[strained cells' levels (r2SCAN, without spin-orbit coupling)] MgZn3Te4 (I-42m): electron DP constant = 5.5 eV
[r²SCAN] titanium tin nitride Ti2SnN (P63/mmc, no. 194), (10-12) face: vacuum work function = 3.55 eV
[r2SCAN+U] spinel zinc cobaltite: density = 6.25 g cm⁻³, E_compound − E_competing phases = -47 meV/atom
[r²SCAN] intermetallic Ni3RhGa4 (R3, no. 146), (10-11) face, nonmagnetic calculation: E_surf = 1.44 J/m²